Crystal & Space group & System & Functional & Cell volume per atom [Å³/atom] \\
\hline
HfTa$_2$Nb$_2$C$_5$ & R$\bar{3}$m, #166 & - & DFT-PBE & 11.5 \\
ScGaO$_3$ & P6$_3$/mmc, #194 & biaxial ε$_∥$ = -1%, (0001) plane & PET-OMat-S (machine-learned potential) & 11.3 \\
MoReTe$_4$ & P$\bar{6}$m2, #187 & under 2 GPa pressure & rev-vdW-DF2 & 24.3 \\
beta-germanium(IV) nitride & - & - & DFT-PBEsol & 12.4 \\
Ta2W3 & C2/m & - & DFT-PBEsol & 16.3 \\
Rb$_2$TaNbO$_6$ & Fm$\bar{3}$m, #225 & - & DFT-r2SCAN & 13.2 \\
HfNb$_3$WC$_5$ & R3m, #160 & biaxial ε$_∥$ = -0.5%, (0001) plane & DFT-PBEsol & 11.0 \\
SnGeSSe & Pmc2$_1$, #26 & +1.5% [001] uniaxial strain & rev-vdW-DF2 & 24.2 \\
InSbSTe$_2$ & R3m, #160 & - & PBE+D3(BJ) & 27.8 \\
In$_2$GaAlO$_6$ & R3, #146 & biaxial ε$_∥$ = +1.2%, (0001) plane & DFT-PBEsol & 11.0 \\
BST50 (BaSrTi$_2$O$_6$) & Fm$\bar{3}$m, #225 & - & DFT-r2SCAN & 12.4 \\
HfTi$_3$Si$_4$ & Pm, #6 & biaxial ε$_∥$ = -4.5%, (001) plane & DFT (LDA) & 14.1 \\
NaLiClI & R3m, #160 & under 0.5 GPa pressure & DFT-PBE & 24.9 \\
Al$_3$B$_5$As$_8$ & Cm, #8 & biaxial ε$_∥$ = -1%, (010) plane & DFT-r2SCAN & 17.1 \\
Mg$_2$Zn$_3$O$_5$ & R3m, #160 & biaxial ε$_∥$ = -3%, (10$\bar{1}$0) plane & rigid-ion Morse (force field) & 11.5 \\
MgZnO$_2$ & R$\bar{3}$m, #166 & +2% [1$\bar{1}$00] uniaxial strain & PET-OMAD-S (machine-learned potential) & 9.6 \\
Zr$_3$Al$_3$C$_5$ & P6$_3$/mmc, #194 & - & DFT-r2SCAN & 12.2 \\
Pd$_2$GeSi & Pmn2$_1$, #31 & - & PET-OMat-S (machine-learned potential) & 15.8 \\
TiW & Cmmm & - & DFT-PBE & 16.2 \\
Bi$_2$Te$_2$Se & R$\bar{3}$m, #166 & biaxial ε$_∥$ = -3%, (0001) plane & DFT (LDA) & 30.7 \\
L12 PtNi3 & Pm-3m & at 8 GPa & PET-OMat-S (machine-learned potential) & 11.7 \\
Ti2NbTa2C5 & R3m & -0.5% biaxial strain in the (0001) plane & DFT-PBE & 10.8 \\
RuRh$_2$CoAl$_4$ & P4mm, #99 & biaxial ε$_∥$ = -0.75%, (001) plane & DFT-r2SCAN & 12.7 \\
ZrMoN2 & P-3m1 & at 5 GPa & DFT-PBEsol & 10.6 \\